First-principles data

Task: estimate the SevenNet-0 (machine-learned potential) result for O6PdTa2 (P-421m).
Answer: ΔE relative to the P42/mnm configuration -17.04 meV/atom

Task: estimate the HSEsol result for Ru2VO6 (P-421m) (remark: doubtful: it includes the strain energy of another functional's geometry).
Answer: ΔE relative to the P42/mnm configuration -33.72 meV/atom

Q: What does WC give for CuTa2O6 (Cmmm) (remark: doubtful: it includes the strain energy of another functional's geometry)?
A: The ΔE relative to the P42/mnm configuration is 47.56 meV/atom.

Task: estimate the SCAN result for Bi2MgO6 (P-421m) (remark: doubtful: it includes the strain energy of another functional's geometry).
Answer: ΔE relative to the P42/mnm configuration 105.8 meV/atom